Formula  Symmetry  System  Functional  Result
Ta2NbN3  P-6m2  -  PW91  average DOS within approximately ±0.4 eV of the Fermi level 0.271 states/eV per atom
Zr6C5N  P-3m1  -  vdW-DF-cx  average DOS within approximately ±0.4 eV of the Fermi level 0.175 states/eV per atom
ZrTi3Se8  P-4m2  -  rSCAN  average DOS within approximately ±0.4 eV of the Fermi level 0.290 states/eV per atom
CoNi4Si10  C2/m  biaxially strained by +1% in the (001) plane, cell otherwise fixed  DFT (PBE)  average DOS within approximately ±0.4 eV of the Fermi level 0.241 states/eV per atom; E_strained − E_unstrained 2.733 meV per atom; avg. in-plane stress (+ = tension) 3.231 GPa